Computed values

Within ωB97M-V//ωB97X-D3(BJ), the reaction of SiCl4 with N2H4 to form SiCl3NHNH2 and HCl in the gas phase is found to have an Eckart tunnelling factor κ at 100 °C for the highest TS of 1, an Eckart tunnelling factor κ at 200 °C for the highest TS of 1, an Eckart tunnelling factor κ at 300 °C for the highest TS of 1 and an Eckart tunnelling factor κ at 400 °C for the highest TS of 1.
Within ωB97M-V//ωB97X-D3(BJ), the bimolecular oxidative-addition reaction between RhH(CO)3(g) and H2O(g) producing RhH2(OH)(CO)3(g) is found to have an Eckart tunnelling factor κ at 100 °C for the highest TS of 3, an Eckart tunnelling factor κ at 200 °C for the highest TS of 1.9, an Eckart tunnelling factor κ at 300 °C for the highest TS of 1.5 and an Eckart tunnelling factor κ at 400 °C for the highest TS of 1.4.
Within ωB97M-V//ωB97X-D3(BJ), the gas-phase ligand exchange MoH2Cp2 + AlCl3 → MoH2CpCl + AlCpCl2 is found to have an Eckart tunnelling factor κ at 100 °C for the highest TS of 1, an Eckart tunnelling factor κ at 200 °C for the highest TS of 1, an Eckart tunnelling factor κ at 300 °C for the highest TS of 1 and an Eckart tunnelling factor κ at 400 °C for the highest TS of 1.
Within ωB97M-V//ωB97X-D3(BJ), the gas-phase silylation Al(CH3CH(CH3)O)(CH3)2 + SiH4 → Al(SiH3)(CH3)2 + CH3CH(CH3)OH is found to have an Eckart tunnelling factor κ at 100 °C for the highest TS of 1, an Eckart tunnelling factor κ at 200 °C for the highest TS of 1, an Eckart tunnelling factor κ at 300 °C for the highest TS of 1 and an Eckart tunnelling factor κ at 400 °C for the highest TS of 1.
the gas-phase ligand exchange Ru(EtCp)2 + AlH3 → RuH(EtCp) + AlH2(EtCp) was studied in ωB97M-V//ωB97X-D3(BJ), where its Eckart tunnelling factor κ at 100 °C for the highest TS equals 1, its Eckart tunnelling factor κ at 200 °C for the highest TS equals 1, its Eckart tunnelling factor κ at 300 °C for the highest TS equals 1 and its Eckart tunnelling factor κ at 400 °C for the highest TS equals 1.
Within ωB97M-V//ωB97X-D3(BJ), the gas-phase oxidative addition Rh(C2H4)(acac) + H2O → RhH(C2H4)(acac)(OH) (acac: acetylacetonate) is found to have an Eckart tunnelling factor κ at 100 °C for the highest TS of 1.9, an Eckart tunnelling factor κ at 200 °C for the highest TS of 1.5, an Eckart tunnelling factor κ at 300 °C for the highest TS of 1.3 and an Eckart tunnelling factor κ at 400 °C for the highest TS of 1.2.
the gas-phase protolysis TaCl5 + N2H4 → Ta(NH2NH)Cl4 + HCl was studied in ωB97M-V//ωB97X-D3(BJ), where its Eckart tunnelling factor κ at 100 °C for the highest TS equals 1, its Eckart tunnelling factor κ at 200 °C for the highest TS equals 1, its Eckart tunnelling factor κ at 300 °C for the highest TS equals 1 and its Eckart tunnelling factor κ at 400 °C for the highest TS equals 1.
the gas-phase reaction HfI4 + cyclo[OSiH2OSiH2] → Hf(OSiH2OSiH2I)I3 (second reactant: a molecular model of a siloxane ring of two Si; surface modeled: silica) was studied in ωB97M-V//ωB97X-D3(BJ), where its Eckart tunnelling factor κ at 100 °C for the highest TS equals 1, its Eckart tunnelling factor κ at 200 °C for the highest TS equals 1, its Eckart tunnelling factor κ at 300 °C for the highest TS equals 1 and its Eckart tunnelling factor κ at 400 °C for the highest TS equals 1.
Within ωB97M-V//ωB97X-D3(BJ), the gas-phase reaction MoOF4 + SiH(NH2)3 → MoH(O)F3 + SiF(NH2)3 (second reactant: a molecular model of a hydride on nitride; surface modeled: silicon nitride) (remark: another of the model's groups binds in the highest saddle, which may lie too low) is found to have an Eckart tunnelling factor κ at 100 °C for the highest TS of 1, an Eckart tunnelling factor κ at 200 °C for the highest TS of 1, an Eckart tunnelling factor κ at 300 °C for the highest TS of 1 and an Eckart tunnelling factor κ at 400 °C for the highest TS of 1.
Within ωB97M-V//ωB97X-D3(BJ) (ωB97X-V for some structures), the gas-phase reaction between MoOF4 and NH3 yielding the addition product Mo(NH2)(OH)F4 is found to have an Eckart tunnelling factor κ at 100 °C for the highest TS of 2.5, an Eckart tunnelling factor κ at 200 °C for the highest TS of 1.7, an Eckart tunnelling factor κ at 300 °C for the highest TS of 1.4 and an Eckart tunnelling factor κ at 400 °C for the highest TS of 1.3.
Within ωB97M-V//ωB97X-D3(BJ), the gas-phase protolysis Ni(tmeda)Cl2 + HI → Ni(tmeda)ClI + HCl (tmeda: tetramethylethylenediamine) is found to have an Eckart tunnelling factor κ at 100 °C for the highest TS of 1, an Eckart tunnelling factor κ at 200 °C for the highest TS of 1, an Eckart tunnelling factor κ at 300 °C for the highest TS of 1 and an Eckart tunnelling factor κ at 400 °C for the highest TS of 1.
Within ωB97M-V//ωB97X-D3(BJ), the gas-phase oxidative addition Rh(acac) + NH3 → RhH(acac)(NH2) (acac: acetylacetonate) is found to have an Eckart transmission coefficient at 100 °C for the highest-energy transition state of the singlet path of 1.6, an Eckart transmission coefficient at 200 °C for the highest-energy transition state of the singlet path of 1.4, an Eckart transmission coefficient at 300 °C for the highest-energy transition state of the singlet path of 1.2 and an Eckart transmission coefficient at 400 °C for the highest-energy transition state of the singlet path of 1.2.
Within ωB97M-V//ωB97X-D3(BJ), the abstraction YCl3(g) + H(g) → YCl2(g) + HCl(g) is found to have an Eckart tunnelling factor κ at 100 °C for the highest TS of 1, an Eckart tunnelling factor κ at 200 °C for the highest TS of 1, an Eckart tunnelling factor κ at 300 °C for the highest TS of 1 and an Eckart tunnelling factor κ at 400 °C for the highest TS of 1.
Within ωB97M-V//ωB97X-D3(BJ) (ωB97X-V for some structures), the gas-phase reaction MoOCl4 + HOSiH2OSiH2OH → Mo(OSiH2OSiH2OH)(OH)Cl4 (second reactant: a molecular model of a pair of neighbouring silanols; surface modeled: silica) is found to have an Eckart tunnelling factor κ at 100 °C for the highest TS of 2.7, an Eckart tunnelling factor κ at 200 °C for the highest TS of 1.8, an Eckart tunnelling factor κ at 300 °C for the highest TS of 1.5 and an Eckart tunnelling factor κ at 400 °C for the highest TS of 1.3.
the gas-phase ligand exchange MoBr4 + AlH3 → MoHBr3 + AlH2Br was studied in ωB97M-V//ωB97X-D3(BJ), where its Eckart tunnelling factor κ at 100 °C for the highest TS equals 1, its Eckart tunnelling factor κ at 200 °C for the highest TS equals 1, its Eckart tunnelling factor κ at 300 °C for the highest TS equals 1 and its Eckart tunnelling factor κ at 400 °C for the highest TS equals 1.
the gas-phase reaction HF + cyclo[OSiH2OSiH2OSiH2] → HOSiH2OSiH2OSiH2F (second reactant: a molecular model of a siloxane ring of three Si; surface modeled: silica) was studied in ωB97M-V//ωB97X-D3(BJ), where its Eckart tunnelling factor κ at 100 °C for the highest TS equals 1.3, its Eckart tunnelling factor κ at 200 °C for the highest TS equals 1.2, its Eckart tunnelling factor κ at 300 °C for the highest TS equals 1.1 and its Eckart tunnelling factor κ at 400 °C for the highest TS equals 1.1.
Within ωB97M-V//ωB97X-D3(BJ), the gas-phase abstraction MoO2(acac)2 + H → MoO2(CH3C(O)CHC(CH2)O)(acac) + H2 (acac: acetylacetonate) is found to have an Eckart tunnelling factor κ at 100 °C for the highest TS of 4.4, an Eckart tunnelling factor κ at 200 °C for the highest TS of 2.4, an Eckart tunnelling factor κ at 300 °C for the highest TS of 1.8 and an Eckart tunnelling factor κ at 400 °C for the highest TS of 1.6.
the gas-phase reaction MoOCl4 + SiH3OH → Mo(OSiH3)(OH)Cl4 (second reactant: a molecular model of a lone silanol, in its smallest model; surface modeled: silica) was studied in ωB97M-V//ωB97X-D3(BJ) (ωB97X-V for some structures), where its Eckart tunnelling factor κ at 100 °C for the highest TS equals 2.8, its Eckart tunnelling factor κ at 200 °C for the highest TS equals 1.8, its Eckart tunnelling factor κ at 300 °C for the highest TS equals 1.5 and its Eckart tunnelling factor κ at 400 °C for the highest TS equals 1.3.
the gas-phase reaction RuCp2 + Si(OH)4 → Ru(OSi(OH)3)Cp + CpH (second reactant: a molecular model of a silanol, in a model with no Si-H; surface modeled: silica) was studied in ωB97M-V//ωB97X-D3(BJ), where its Eckart tunnelling factor κ at 100 °C for the highest TS equals 1, its Eckart tunnelling factor κ at 200 °C for the highest TS equals 1, its Eckart tunnelling factor κ at 300 °C for the highest TS equals 1 and its Eckart tunnelling factor κ at 400 °C for the highest TS equals 1.
the gas-phase protolysis Ir(acac)(CO)2 + HN(CH3)2 → Ir(N(CH3)2)(CO)2 + Hacac (Hacac: acetylacetone (enol), acac: acetylacetonate) was studied in ωB97M-V//ωB97X-D3(BJ), where its Eckart tunnelling factor κ at 100 °C for the highest TS equals 1, its Eckart tunnelling factor κ at 200 °C for the highest TS equals 1, its Eckart tunnelling factor κ at 300 °C for the highest TS equals 1 and its Eckart tunnelling factor κ at 400 °C for the highest TS equals 1.
the reaction of Al(C2H5)3 with CH3OH to form Al(C2H5)2(CH3O) and C2H6 in the gas phase was studied in ωB97M-V//ωB97X-D3(BJ), where its Eckart tunnelling factor κ at 100 °C for the highest TS equals 1, its Eckart tunnelling factor κ at 200 °C for the highest TS equals 1, its Eckart tunnelling factor κ at 300 °C for the highest TS equals 1 and its Eckart tunnelling factor κ at 400 °C for the highest TS equals 1.
the gas-phase oxidative addition Ir(Me-amd)(CO)2 + H2 → IrH2(Me-amd)(CO)2 (Me-amd: N,N'-dimethylacetamidinate) was studied in ωB97M-V//ωB97X-D3(BJ), where its Eckart tunnelling factor κ at 100 °C for the highest TS equals 1, its Eckart tunnelling factor κ at 200 °C for the highest TS equals 1, its Eckart tunnelling factor κ at 300 °C for the highest TS equals 1 and its Eckart tunnelling factor κ at 400 °C for the highest TS equals 1.
Within ωB97M-V//ωB97X-D3(BJ), the gas-phase ligand exchange Cu(acac)2 + SiH2Cl2 → Cu(acac)Cl + SiH2ClOC(CH3)(CHC(CH3)(O)) (acac: acetylacetonate) is found to have an Eckart tunnelling factor κ at 100 °C for the highest TS of 1, an Eckart tunnelling factor κ at 200 °C for the highest TS of 1, an Eckart tunnelling factor κ at 300 °C for the highest TS of 1 and an Eckart tunnelling factor κ at 400 °C for the highest TS of 1.
Within ωB97M-V//ωB97X-D3(BJ), the bimolecular oxidative-addition reaction between W(CO)5(g) and H2O(g) producing WH(OH)(CO)5(g) is found to have an Eckart tunnelling factor κ at 100 °C for the highest TS of 2.9, an Eckart tunnelling factor κ at 200 °C for the highest TS of 1.9, an Eckart tunnelling factor κ at 300 °C for the highest TS of 1.5 and an Eckart tunnelling factor κ at 400 °C for the highest TS of 1.3.
the bimolecular oxidative-addition reaction between W(CO)5(g) and SiH2Cl2(g) producing WH(SiHCl2)(CO)5(g) was studied in ωB97M-V//ωB97X-D3(BJ), where its Eckart tunnelling factor κ at 100 °C for the highest TS equals 1, its Eckart tunnelling factor κ at 200 °C for the highest TS equals 1, its Eckart tunnelling factor κ at 300 °C for the highest TS equals 1 and its Eckart tunnelling factor κ at 400 °C for the highest TS equals 1.
the gas-phase abstraction ScCl3 + SiH3 → ScCl2 + SiH3Cl was studied in ωB97M-V//ωB97X-D3(BJ), where its Eckart tunnelling factor κ at 100 °C for the highest TS equals 1, its Eckart tunnelling factor κ at 200 °C for the highest TS equals 1, its Eckart tunnelling factor κ at 300 °C for the highest TS equals 1 and its Eckart tunnelling factor κ at 400 °C for the highest TS equals 1.
Within ωB97M-V//ωB97X-D3(BJ), the gas-phase reaction HfCpCl3 + SiH3NHSiH3 → Hf(N(SiH3)2)Cl3 + CpH (second reactant: a molecular model of an imide bridge; surface modeled: silicon nitride) (remark: another of the model's groups binds in the highest saddle, which may lie too low) is found to have an Eckart tunnelling factor κ at 100 °C for the highest TS of 3.2, an Eckart tunnelling factor κ at 200 °C for the highest TS of 2, an Eckart tunnelling factor κ at 300 °C for the highest TS of 1.6 and an Eckart tunnelling factor κ at 400 °C for the highest TS of 1.4.
the homogeneous gas-phase silylation step InCl3 + SiH4 → In(SiH3)Cl2 + HCl was studied in ωB97M-V//ωB97X-D3(BJ), where its Eckart tunnelling factor κ at 100 °C for the highest TS equals 3, its Eckart tunnelling factor κ at 200 °C for the highest TS equals 1.9, its Eckart tunnelling factor κ at 300 °C for the highest TS equals 1.5 and its Eckart tunnelling factor κ at 400 °C for the highest TS equals 1.4.
SiHCl3 + SiH2 → SiH2ClSiHCl2 (insertion, gas phase) was studied in ωB97M-V//ωB97X-D3(BJ), where its Eckart tunnelling factor κ at 100 °C for the highest TS equals 1, its Eckart tunnelling factor κ at 200 °C for the highest TS equals 1, its Eckart tunnelling factor κ at 300 °C for the highest TS equals 1 and its Eckart tunnelling factor κ at 400 °C for the highest TS equals 1.
Within ωB97M-V//ωB97X-D3(BJ), In(CH3)3 + SiH(CH3)3 → InH(CH3)2 + Si(CH3)4 (gas-phase ligand exchange) is found to have an Eckart tunnelling factor κ at 100 °C for the highest TS of 1.1, an Eckart tunnelling factor κ at 200 °C for the highest TS of 1, an Eckart tunnelling factor κ at 300 °C for the highest TS of 1 and an Eckart tunnelling factor κ at 400 °C for the highest TS of 1.
the gas-phase protolysis MoOCl4 + (CH3)3CNH2 → MoO((CH3)3CNH)Cl3 + HCl was studied in ωB97M-V//ωB97X-D3(BJ), where its Eckart tunnelling factor κ at 100 °C for the highest TS equals 1.3, its Eckart tunnelling factor κ at 200 °C for the highest TS equals 1.2, its Eckart tunnelling factor κ at 300 °C for the highest TS equals 1.1 and its Eckart tunnelling factor κ at 400 °C for the highest TS equals 1.1.
Within ωB97M-V//ωB97X-D3(BJ), the gas-phase reaction HfCp2Cl2 + Si(O)(OSiH3)2 → Hf(OSi(OSiH3)2(cyclo[CHCHCHCHCH]))CpCl2 (second reactant: a molecular model of a silanone, which is an Si=O; surface modeled: silica) is found to have an Eckart tunnelling factor κ at 100 °C for the highest TS of 1, an Eckart tunnelling factor κ at 200 °C for the highest TS of 1, an Eckart tunnelling factor κ at 300 °C for the highest TS of 1 and an Eckart tunnelling factor κ at 400 °C for the highest TS of 1.